With HSE06 hybrid DFT, we obtain for Mn2HfTe4 in P2/m a calculated E$_{gap}$ of 0.6 eV.
With PBEsol+DMFT at 600 K with a fixed double counting, we obtain for tetragonal Ca$_5$NiPd$_2$N$_2$ in P4/mmm (double counting: fixed, bands: pbesol, kelvin: 600) a magnetic-ion share of the DMFT DOS at the gap edge where that share is smaller (0 if gapless or if a wide band sets the gap) of 0.00 %.
With r2SCANh, we obtain for orthorhombic BaIr$_2$O$_5$ in Imma a calculated E$_{gap}$ of 0.0 eV.
With r2SCAN meta-GGA, we obtain for triclinic Ba$_5$NiO$_2$ in P$\bar{1}$ an atomic volume of 45 Å³ per atom.
Calculations on orthorhombic CaYNiF$_7$ in Pnma with r2SCAN+U (remark: the magnetic order is undecided) yield a site magnetic moment (max.) of 1.75 μB, a μ$_{0M}$ of 0.00 T and an energy by which FM order is favored over the best competing order of 0.0 meV per magnetic atom.
With r2SCAN meta-GGA, we obtain for Li2CoSn5 in C2 a formation energy per atom of 0.0 eV/atom.
Calculations on monoclinic Pb$_2$MgIrO$_6$ in C2/m with r2SCAN meta-GGA yield a modulus of rigidity of 56 GPa and an elastic modulus of 147 GPa.
Calculations on monoclinic CaBe(CO$_3$)$_2$ in C2/c with G0W0 from r2SCAN yield an offset of the lowest direct bandgap above the fundamental bandgap in one-shot GW before excitonic corrections of 0.16 eV.